{"formula": "single Bi atom on free-standing monolayer 1H-WSe2 with one Se of the top layer substituted by O", "xc": "RPBE on r²SCAN+rVV10 geometries", "remark": "not checked against measurements; assumes that the spin changes freely", "permeation barrier through the sheet from the upper side, relative to the adsorption site where the atom lands [eV]": 6.47, "activation energy for passing through the sheet from below, starting from the landing site [eV]": 6.50}